## amorphous InGaZnO4, In atom (with a share of the trapped electrons; neighbours O at 2.19, 2.20, 2.23, 2.24 and 2.28 Å; nearest metal Ga at 2.95 Å; 1.85 Å from the defect) at an O vacancy (charge 0; the missing O was bonded to 3 In and 1 Ga; nearest metals Ga at 1.4 Å, In at 1.9 Å, In at 2.2 Å, In at 2.6 Å and Ga at 3.4 Å)
LAK ΔSCF on r2SCAN geometries results
remark: not checked against measurements; a learned potential made the glass
core-level In 3d binding-energy shift (relative to its element's mean in the defect-free film): -0.18 eV

## amorphous oxide with a metal composition of In:Ga:Zn = 5:1:6, In atom (with a share of the trapped electrons; neighbours O at 2.15, 2.19, 2.30 and 2.46 Å; nearest metal Zn at 2.64 Å; 4.89 Å from the defect) at interstitial H (charge -1; as a hydroxyl; nearest metals Zn at 2.1 Å, In at 2.4 Å, Zn at 2.5 Å, Zn at 2.6 Å and Zn at 2.9 Å)
LAK ΔSCF on r2SCAN geometries results
remark: not checked against measurements; a learned potential made the glass; the structure isn't a minimum in HSE06; it may ionize in a larger cell; metals trap two of the electrons, and in HSE06 such forms are almost never as stable as charge +1; includes a lasting rearrangement of the glass; without the cell's charged background, about 0.2 eV higher per unit of positive charge
core-level In 3d binding-energy shift (relative to its element's mean in the defect-free film): -0.64 eV

## amorphous oxide of In and Ga in the atomic ratio 3:1, In atom (with a share of the trapped electrons; neighbours O at 2.09, 2.10, 2.13 and 2.37 Å; nearest metal In at 2.98 Å; 3.73 Å from the defect) at interstitial H (charge -1; as a hydroxyl; nearest metals In at 2.6 Å, In at 2.8 Å, In at 2.8 Å, In at 2.9 Å and Ga at 3.0 Å)
LAK ΔSCF on r2SCAN geometries results
remark: not checked against measurements; a learned potential made the glass; the structure isn't a minimum in HSE06; it may ionize in a larger cell; metals trap two of the electrons, and in HSE06 such forms are almost never as stable as charge +1; includes a lasting rearrangement of the glass; without the cell's charged background, about 0.2 eV higher per unit of positive charge
core-level In 3d binding-energy shift (relative to its element's mean in the defect-free film): -0.20 eV

## amorphous In2O3, In atom (with a share of the trapped electrons; neighbours O at 2.10, 2.18, 2.19 and 2.25 Å; nearest metal In at 2.83 Å; 3.87 Å from the defect) at interstitial H (charge -1; as a hydroxyl; nearest metals In at 2.6 Å, In at 2.7 Å, In at 2.8 Å, In at 2.8 Å and In at 3.1 Å)
LAK ΔSCF on r2SCAN geometries results
remark: not checked against measurements; a learned potential made the glass; it may ionize in a larger cell; metals trap two of the electrons, and in HSE06 such forms are almost never as stable as charge +1; includes a lasting rearrangement of the glass; without the cell's charged background, about 0.2 eV higher per unit of positive charge
core-level In 3d binding-energy shift (relative to its element's mean in the defect-free film): -0.36 eV